Simulation summary

Calculations on LiBS2 (R3m) (at 8 GPa) with PW91 yield an electron band mass of 0.44 mₑ. With PBE, we obtain for monoclinic Li$_{2}$TaNbO$_{6}$ (C2) (+0.5% axial strain in the [001] direction) an electron band mass of 1.92 mₑ. With LDA, we obtain for orthorhombic GaAl$_{2}$As$_{3}$ (Imm2) (external pressure of 1.5 GPa) (remark: doubtful) an electron band mass of 0.31 mₑ. With r2SCAN, we obtain for Sc5InAlN7 (Cm) an electron band mass of 0.43 mₑ. With PBE, we obtain for B2NP (P-6m2) an electron band mass of 0.28 mₑ. Calculations on monoclinic ZrSi$_{2}$O$_{6}$ (C2) with PBE yield an electron band mass of 0.64 mₑ. With r2SCAN, we obtain for ZnCdGaAl3O8 (R3m) (-0.75% biaxial strain in the (0001) plane) an electron band mass of 0.33 mₑ. Calculations on tetragonal In$_{2}$AlP$_{3}$ (I$\bar{4}$m2) with PW91 yield an electron band mass of 0.10 mₑ. With GFN1-xTB (tight binding), we obtain for monoclinic ordered AgCl$_{0.8}$Br$_{0.2}$ (C2/m) an electron band mass of 0.61 mₑ. Calculations on tetragonal scandium orthoniobate (ScNbO$_{4}$) (P$\bar{4}$m2) (external pressure of 8 GPa) with PBE (remark: doubtful) yield an electron band mass of 0.63 mₑ. Calculations on tetragonal ordered Ga$_{0.2}$Al$_{0.8}$As (I$\bar{4}$) with PBE yield an electron band mass of 0.09 mₑ. With r2SCAN+rVV10, we obtain for cubic barium aluminum niobate (Ba$_{2}$AlNbO$_{6}$) (Fm$\bar{3}$m) (remark: doubtful) an electron band mass of 1.05 mₑ.